DFT results

## amorphous ZrO₂ with a largely disordered Ni₃Hf overlayer, with 2 O/nm² at the interface
r2SCAN with HSE06 band edges results
remark: a learned potential made the glass; doubtful
hole barrier: 3.935 eV

## P-3m1 Nd2O2Se(01-11) on F-43m AlP(110)
r2SCAN+rVV10 results
work of separation: 0.90 J/m²
shortest distance across: 1.79 Å
interface dipole: -1.48 eV

## AlAs (110)/CuGaSe₂ (110) heterojunction
r2SCAN+rVV10 with dielectric-dependent hybrid r2SCAN band edges results
remark: this method missed its lab check
conduction offset (film less substrate): 0.61 eV

## AgTaO₃–La₀.₅Y₀.₅Al₀.₂₅In₀.₇₅O₃ heterointerface (substrate: GdScO₃(001))
a dielectric-dependent hybrid + spin-orbit coupling results
hole barrier from the first layer into the second: 0.549 eV
calculated first layer's gap: 3.280 eV
calculated second layer's gap: 5.321 eV

## V₃Pt/AlP (110)
r²SCAN results
interface energy: 0.89 J/m²

## CuAl₂ (101)/MoO₃ (100) interface
r2SCAN+rVV10 results
remark: this method failed a lab check: work of separation
work of separation: 2.11 J/m²

## Er₃Si₅/Si (110), with Sb segregated at the interface
r2SCAN with HSE06 band edges results
remark: this method failed its lab check; 4f levels left out
electron barrier: 0.27 eV
hole barrier: 0.85 eV

## AlSb₀.₅₆₂₅As₀.₄₃₇₅–Al₀.₂₅In₀.₇₅As heterointerface (substrate: InP(110))
HSE06 + spin-orbit coupling results
electron barrier from the first layer into the second: -0.598 eV
hole barrier from the first layer into the second: 0.099 eV
calculated first layer's gap: 1.399 eV
calculated second layer's gap: 0.900 eV

## Pb (001) bonded to Ni₂B (101)
r2SCAN+rVV10 results
work of separation: 2.12 J/m²
work of adhesion (at most twice the metal's surface energy): 0.93 J/m²
contact angle: 0 degrees
spacing: 1.90 Å

## Au₃In/6H-SiC (0001̄)
r²SCAN results
interface energy: 1.39 J/m²

## P21/c Co2Al9(101) on P-4m2 AlGaAs2(100) [zincblende (110)]
r2SCAN+rVV10 results
remark: this method failed a lab check: work of separation
work of separation: 1.38 J/m²

## ScCu₂Ga/diamond (001)
r2SCAN with HSE06 band edges results
remark: this method failed its lab check
electron barrier: 4.09 eV
hole barrier: 1.21 eV

## CaTi₂O₄ (001)/CdTe (100) interface
r2SCAN+rVV10 results
remark: this method failed a lab check: work of separation
work of separation: 1.21 J/m²

## Ca/AlGaN₂ (0001̄)
r2SCAN with HSE06 band edges results
remark: this method failed its lab check
electron barrier: 1.66 eV
hole barrier: 2.53 eV

## amorphous Nb0.9Mg0.1O1.43N0.61 on GaN
r2SCAN with hybrid band edges results
remark: a learned potential made the glass
hole barrier: 0.01 eV

## Ge in place of Ga at the interface of NiAl(001) on GaAs(001), 1.56×10¹⁴ per cm²
HSE06 results
remark: an idealized interface; the same calculation in r2SCAN failed its lab check on Si and Ge
energy relative to the main interface site (in place of Ga, in the interior of GaAs): 0.78 eV
energy relative to the main interface site (in place of Ga, in the fourth atomic layer of GaAs): 0.32 eV
energy relative to the main interface site (in place of Ga, in the second atomic layer of GaAs): 0.00 eV